Q: What does LAK on r²SCAN geometries give for a Zn atom (neighbours O at 1.90, 1.98 and 2.05 Å; H at 1.63 Å; nearest metal In at 3.26 Å; 1.63 Å from the defect) at an O vacancy holding two H (charge 0; as two H on metals; the missing O was bonded to 1 In, 1 Ga and 1 Zn; nearest metals Zn at 2.6 Å, In at 2.6 Å, Ga at 2.7 Å, Zn at 2.9 Å and Zn at 3.2 Å) in InGaZnO$_4$ (amorphous, low density, 5.53 g/cm³) (remark: such values missed their lab check; a learned potential made the glass)?
A: The ⁶⁷Zn quadrupole coupling C_Q (eQV_zz/h) is -15.0 MHz and the EFG asymmetry parameter η is 0.86.

Q: What does DFT-r2SCAN give for a Zn atom (with a share of the trapped electrons; neighbours O at 1.94, 1.97 and 1.99 Å; nearest metal Ga at 2.49 Å; 2.74 Å from the defect) at interstitial H (charge -1; as a hydroxyl; nearest metals Ga at 2.5 Å, Ga at 2.5 Å, Zn at 2.6 Å, Zn at 2.7 Å and Ga at 3.1 Å) in a-GaZnO (Ga:Zn = 2:1) (remark: such values missed their lab check; a learned potential made the glass; metals trap two of the electrons, and in HSE06 such forms are almost never as stable as charge +1; includes a lasting rearrangement of the glass)?
A: The ⁶⁷Zn quadrupole coupling C_Q (eQV_zz/h) is 11.6 MHz and the EFG asymmetry parameter η is 0.34.

Task: estimate the HSE06 on r²SCAN geometries result for a Zn atom (bonded to 4 O and 1 H; to 5 O without the defect; 1.78 Å from the defect) at interstitial H (charge -1; as H on metal; nearest metals Zn at 1.6 Å, Zn at 1.8 Å, In at 2.9 Å, Zn at 3.0 Å and In at 3.3 Å) in amorphous multicomponent oxide with In, Ga and Zn cations in a mole ratio of 1:1:4 (remark: such values missed their lab check; a learned potential made the glass; usually not the lowest form at this charge; the sign means little, as η is near 1).
Answer: ⁶⁷Zn quadrupole coupling C_Q (eQV_zz/h) -17.1 MHz

Task: estimate the r²SCAN with semicore states result for a Zn atom (bonded to 4 O at 1.92 to 2.02 Å) in a-InZnO (In:Zn = 1:5) (defect-free, quenched sample 2) (remark: such values missed their lab check; a learned potential made the glass).
Answer: ⁶⁷Zn quadrupole coupling C_Q (eQV_zz/h) 14.6 MHz

Q: What does LAK on r²SCAN geometries give for a Zn atom (bonded to 3 O at 1.86 to 1.89 Å) in amorphous multicomponent oxide with In, Ga and Zn cations in a mole ratio of 2:1:2 (defect-free, quenched sample 1) (remark: such values missed their lab check; a learned potential made the glass)?
A: The ⁶⁷Zn quadrupole coupling C_Q (eQV_zz/h) is 56.9 MHz.

Task: estimate the DFT-r2SCAN result for a Zn atom (with a share of the trapped electrons; neighbours O at 1.92 and 1.95 Å; nearest metal Ga at 2.45 Å; 1.55 Å from the defect) at an O vacancy (charge 0; the missing O was bonded to 1 In, 1 Ga and 1 Zn; nearest metals Zn at 1.5 Å, Ga at 1.7 Å, In at 2.1 Å, Ga at 2.9 Å and Zn at 3.5 Å) in amorphous multicomponent oxide with In, Ga and Zn cations in a mole ratio of 2:1:1 (remark: such values missed their lab check; a learned potential made the glass).
Answer: ⁶⁷Zn quadrupole coupling C_Q (eQV_zz/h) 44.8 MHz and EFG asymmetry parameter η 0.45

Q: What does LAK on r²SCAN geometries give for a Zn atom (neighbours O at 1.92, 1.95 and 1.99 Å; H at 1.71 Å; nearest metal In at 3.21 Å; 1.71 Å from the defect) at interstitial H (charge -1; as H on metal; nearest metals Zn at 1.7 Å, In at 1.9 Å, In at 2.9 Å, Zn at 3.1 Å and In at 3.5 Å) in amorphous multicomponent oxide with In, Ga and Zn cations in a mole ratio of 5:1:3 (remark: such values missed their lab check; a learned potential made the glass; usually not the lowest form at this charge; includes a lasting rearrangement of the glass)?
A: The ⁶⁷Zn quadrupole coupling C_Q (eQV_zz/h) is -13.4 MHz and the EFG asymmetry parameter η is 0.76.

Q: What does LAK on r²SCAN geometries give for a Zn atom (bonded to 4 O; 3.80 Å from the defect) at an O vacancy (charge +2; the missing O was bonded to 1 In, 1 Ga and 1 Zn; nearest metals Zn at 2.4 Å, In at 2.5 Å, Ga at 2.8 Å, Zn at 3.1 Å and Zn at 3.3 Å) in amorphous In-Ga-Zn oxide (In:Ga:Zn = 1:3:2) (remark: such values missed their lab check; a learned potential made the glass)?
A: The ⁶⁷Zn quadrupole coupling C_Q (eQV_zz/h) is -17.1 MHz.

Q: What does DFT-r2SCAN give for a Zn atom (neighbours O at 1.86, 1.91 and 1.91 Å; nearest metal Zn at 2.80 Å; 2.41 Å from the defect) at an O vacancy (charge +2; the missing O was bonded to 4 Zn; nearest metals Zn at 1.9 Å, Zn at 2.4 Å, Zn at 2.7 Å, Zn at 2.8 Å and Ga at 3.1 Å) in a-GaZnO (Ga:Zn = 1:5) (remark: such values missed their lab check; a learned potential made the glass; includes a lasting rearrangement of the glass)?
A: The ⁶⁷Zn quadrupole coupling C_Q (eQV_zz/h) is 54.3 MHz and the EFG asymmetry parameter η is 0.12.

Task: estimate the DFT-r2SCAN result for a Zn atom (bonded to 4 O at 1.96 to 2.07 Å) in a-InZnO (In:Zn = 1:1) (defect-free, quenched sample 3) (remark: such values missed their lab check; a learned potential made the glass).
Answer: ⁶⁷Zn quadrupole coupling C_Q (eQV_zz/h) 17.4 MHz and EFG asymmetry parameter η 0.33

Task: estimate the DFT-r2SCAN result for a Zn atom (bonded to 4 O; 3.76 Å from the defect) at interstitial H (charge -1; as H on metal; nearest metals Zn at 1.7 Å, Zn at 1.7 Å, Ga at 2.8 Å, Zn at 3.0 Å and In at 3.1 Å) in amorphous In-Ga-Zn oxide (In:Ga:Zn = 5:1:6) (remark: such values missed their lab check; a learned potential made the glass; usually not the lowest form at this charge).
Answer: ⁶⁷Zn quadrupole coupling C_Q (eQV_zz/h) 25.3 MHz and EFG asymmetry parameter η 0.66

Task: estimate the LAK on r²SCAN geometries result for a Zn atom (bonded to 5 O at 1.94 to 2.43 Å) in amorphous multicomponent oxide with In, Ga and Zn cations in a mole ratio of 1:1:2 (defect-free, quenched sample 3) (remark: such values missed their lab check; a learned potential made the glass).
Answer: ⁶⁷Zn quadrupole coupling C_Q (eQV_zz/h) -26.4 MHz

Task: estimate the HSE06 on r²SCAN geometries result for a Zn atom (bonded to 5 O at 2.00 to 2.17 Å) in a-InZnO (In:Zn = 1:3) (defect-free, quenched sample 1) (remark: such values missed their lab check; a learned potential made the glass).
Answer: ⁶⁷Zn quadrupole coupling C_Q (eQV_zz/h) 16.8 MHz

Q: What does HSE06 on r²SCAN geometries give for a Zn atom (bonded to 5 O; 2.99 Å from the defect) at interstitial H (charge -1; as H on metal; nearest metals Zn at 1.6 Å, Zn at 1.9 Å, Zn at 2.1 Å, Zn at 2.3 Å and Zn at 3.0 Å) in amorphous multicomponent oxide with In, Ga and Zn cations in a mole ratio of 2:1:3 (remark: such values missed their lab check; a learned potential made the glass; usually not the lowest form at this charge)?
A: The ⁶⁷Zn quadrupole coupling C_Q (eQV_zz/h) is -17.6 MHz.

Q: What does HSE06 on r²SCAN geometries give for a Zn atom (bonded to 4 O; 2.44 Å from the defect) at an O vacancy (charge +2; the missing O was bonded to 1 In, 1 Ga and 2 Zn; nearest metals In at 2.3 Å, Zn at 2.4 Å, Zn at 2.5 Å, Ga at 3.1 Å and Zn at 3.2 Å) in amorphous multicomponent oxide with In, Ga and Zn cations in a mole ratio of 4:1:1 (remark: such values missed their lab check; a learned potential made the glass; includes a lasting rearrangement of the glass)?
A: The ⁶⁷Zn quadrupole coupling C_Q (eQV_zz/h) is -31.3 MHz.

Q: What does r²SCAN with semicore states give for a Zn atom (bonded to 3 O at 1.86 to 2.01 Å) in amorphous In-Ga-Zn oxide (In:Ga:Zn = 1:3:6) (defect-free, quenched sample 1) (remark: such values missed their lab check; a learned potential made the glass)?
A: The ⁶⁷Zn quadrupole coupling C_Q (eQV_zz/h) is 47.2 MHz.

Q: What does HSE06 on r²SCAN geometries give for a Zn atom (bonded to 4 O; 2.44 Å from the defect) at interstitial H (charge -1; as a hydroxyl; nearest metals Ga at 2.4 Å, Zn at 2.4 Å, Ga at 2.6 Å, In at 2.8 Å and Zn at 2.9 Å) in amorphous In-Ga-Zn oxide (In:Ga:Zn = 2:2:1) (remark: such values missed their lab check; a learned potential made the glass; it may ionize in a larger cell; metals trap two of the electrons, and in HSE06 such forms are almost never as stable as charge +1)?
A: The ⁶⁷Zn quadrupole coupling C_Q (eQV_zz/h) is 18.6 MHz.

Q: What does DFT-r2SCAN give for a Zn atom (bonded to 5 O at 2.00 to 2.24 Å) in amorphous multicomponent oxide with In, Ga and Zn cations in a mole ratio of 1:2:1 (defect-free, quenched sample 4) (remark: such values missed their lab check; a learned potential made the glass)?
A: The ⁶⁷Zn quadrupole coupling C_Q (eQV_zz/h) is 22.0 MHz and the EFG asymmetry parameter η is 0.20.

Task: estimate the HSE06 on r²SCAN geometries result for a Zn atom (bonded to 4 O; 3.54 Å from the defect) at an O vacancy holding two H (charge +2; as one H on metal and a hydroxyl; the missing O was bonded to 2 Ga and 1 Zn; nearest metals Ga at 1.7 Å, Ga at 2.1 Å, Zn at 2.2 Å, Zn at 3.3 Å and Zn at 3.5 Å) in a-GaZnO (Ga:Zn = 1:1) (remark: such values missed their lab check; a learned potential made the glass).
Answer: ⁶⁷Zn quadrupole coupling C_Q (eQV_zz/h) -28.3 MHz